Simulation summary

- BiMg3O5 (space group P63/mmc): r2SCAN+rVV10 formation energy from the elements -2.20 eV/atom
- Bi2 O1 Ta2 (space group Cmmm): r2SCAN+rVV10 formation energy from the elements -0.62 eV/atom
- Fe2 Mn6 O18 W3 (space group P1): r2SCAN+U formation energy from the elements -2.07 eV/atom
- Y2BiNiO6 (space group P21): r2SCAN+U+rVV10 formation energy from the elements -2.53 eV/atom
- Al4 Mg1 O10 Zn3 (space group Pmc2_1), spin-paired calculation: r²SCAN formation energy from the elements -2.69 eV/atom
- Ag3 Ba1 P1 (space group Cmcm), spin-paired calculation: r²SCAN formation energy from the elements -0.50 eV/atom
- Fe1 Pd3 Si2 (space group P2_1/m): r²SCAN formation energy from the elements -0.50 eV/atom
- La1 N4 Ta4 (space group I4/m): r²SCAN formation energy from the elements -1.28 eV/atom